Y8Au4MgInGa2 (space group #10)
functional: PET-MAD-S 1.6 (machine-learned potential)
remark: doubtful
mixing energy relative to Y4Au2InGa and Y4Au2MgGa in the R-3m structure: -3.789 meV/atom